Computed values

With DFT (PBEsol), we obtain for the MnP-type NiSi (011) twin boundary with Mn in place of Ni (solute coverage of 3.01 nm⁻²) (remark: the functionals differ on the solute's moment) a magnetic moment of the Mn impurity of 0.54 μ_B. Calculations on Mn substituting for Al at the Σ5 (310)[001] symmetric tilt grain boundary in θ-CuAl2 (solute coverage of 1.1 nm⁻²) with DFT-LDA (remark: may include another fault beside the boundary) yield a magnetic moment of the Mn impurity of 3.17 μ_B. With DFT (PBEsol), we obtain for Mn at the Σ7 (321)[-111] symmetric tilt grain boundary in bcc Mo (substituting for Mo, 5.38 solute atoms per nm²) (remark: the solute changed the boundary's structure; the functionals differ on the solute's moment) a magnetic moment of the Mn impurity of 0.93 μ_B.